First-principles data

## trigonal In2Ga2P3As (#156), neutral indium-on-phosphorus antisite (InP) (site 5 of 6), supercell size: 48 atoms
mTASK results
remark: doubtful
net spin moment of the cell: 0.250 μB
largest spin moment on one atom: 0.029 μB

## Mn3PtS8 (R-3m)
HSE06 hybrid DFT results
largest spin moment on one atom: 3.454 μB

## tetragonal Y-Pt-In-Ga compound Y2Pt4InGa3 (#115), neutral indium-on-platinum antisite (InPt) (site 2 of 3), supercell size: 30 atoms
r2SCAN meta-GGA results
mean outward shift of the defect site's first shell of neighbours: 0.135 Å
largest shift of a host atom: 0.139 Å

## monoclinic Be2Zn2Te3S (#8)
DFT (PBEsol) results
calculated band gap: 1.1 eV

## trigonal Nb5WC3 (niobium tungsten carbide) (#156)
HSE12s results
density of states within about 0.4 eV of the Fermi level: 0.299 states/eV per atom

## RuWO5 (Amm2), neutral Ru vacancy, 28-atom cell, from the pure elements
r2SCAN meta-GGA results
formation energy: 4.2 eV

## monoclinic MgCrP2O7 (#5)
DD-r²SCANH results
calculated widest gap near the Fermi level: 6.341 eV
calculated gap between filled and empty levels: 6.341 eV
largest spin moment on one atom: 3.436 μB

## Ta2W4PS9Se2 (P1), close pair
rVV10 results
density of states within about 0.4 eV of the Fermi level: 0.328 states/eV per atom
interaction energy of the pair (negative for attraction): -0.660 eV

## monoclinic In2Al5GaTe3SeS4 (#8)
r²SCAN+D3(BJ) results
remark: doubtful
mean electron effective mass: 0.46 electron masses

## HfFe2Al (P4/mmm)
WC results
density of states within about 0.4 eV of the Fermi level: 1.065 states/eV per atom
spin polarisation near the Fermi level: -37.97 %
largest spin moment on one atom: 0.411 μB

## cubic antiperovskite Fe3ZnC, neutral zinc vacancy defect (VZn), supercell size: 35 atoms
PBEsol+DMFT results
largest lasting moment of a d shell in the paramagnet: 1.442 μB
largest instantaneous moment of a d shell: 2.149 μB

## orthorhombic Ba-Zn-In compound BaZnIn4 (110) surface (#63), 9.0 Å thick
HSE06 hybrid DFT results
remark: doubtful: it includes the strain energy of another functional's geometry
surface energy: 0.5 J/m²

## monoclinic Sn2BiSb3Te8 (#8), neutral tellurium vacancy defect (VTe) (site 6 of 8), supercell size: 42 atoms
r²SCAN+rVV10 results
mean outward shift of the defect site's first shell of neighbours: -0.070 Å
largest shift of a host atom: 0.338 Å

## monoclinic AgCrO3F (#12)
HSE06+D3 results
volume: 15 Å³ per atom

## trigonal Nb-Mn-Ru compound NbMn8Ru3 (#156), neutral ruthenium vacancy defect (VRu) (next to 12 Mn, 3 Nb and 1 Ru), supercell size: 36 atoms
DFT-LDA results
density of states within about 0.4 eV of the Fermi level: 1.199 states/eV per atom

## monoclinic RuAg2S2F4 (#12)
rev-vdW-DF2 results
mean distance from S to its nearest neighbour: 2.306 Å

## triclinic MgCd2Te2Se (#1)
PET-OMat-S (machine-learned potential) results
formation energy: -0.7 eV per atom

## rhombohedral MgCu2Se2 (magnesium copper selenide) (#166), (10-11) face, 10.0 Å thick
rev-vdW-DF2 results
remark: doubtful: it includes the strain energy of another functional's geometry
surface energy: 0.6 J/m²

## Cd4ZnS5 (cadmium zinc sulfide), (010)-oriented slab, parent-cubic {110} orientation, with a thickness of about 10 Å
HSE06 hybrid DFT results
electron affinity: 3.9 eV

## ScSiSe3 (R-3)
HSE12 results
calculated smallest direct gap: 2.458 eV
hole mass (harmonic mean over directions): 1.757 m_e

## rhombohedral KLiTlSb (potassium lithium thallium antimonide) (#160), (11-20) face, 9.4 Å thick
rSCAN results
remark: doubtful: it includes the strain energy of another functional's geometry
surface energy: 0.3 J/m²

## orthorhombic Au-Cu-Zn compound AuCu2Zn (110) surface (#25), 10.8 Å thick
rVV10 results
density of states within about 0.2 eV of the Fermi level: 0.351 states/eV per atom

## Ca2Al2O5 (Ima2), Cu substituting for Ca, 1 in 8
r²SCAN+D3(BJ) results
net spin moment of the cell: 1 μB
largest spin moment on one atom: 0.659 μB

## tetragonal Ta-Mo-Pt compound Ta5Mo4Pt (#123)
r2SCAN meta-GGA results
lattice constant a: 3.243 Å
lattice constant c: 15.89 Å
density: 14.74 g/cm³
mean distance to the nearest neighbour: 2.769 Å
shortest distance between two atoms: 2.727 Å